First-principles data

| Formula | Space group | Case | Method | Wavenumber of the lowest-lying optical phonon at the Brillouin zone centre (negative if imaginary) [cm^-1] |
|---|---|---|---|---|
| SrZrO3 | Pm-3m, cubic | P = 5 GPa | GGA-PBEsol | -75.74 |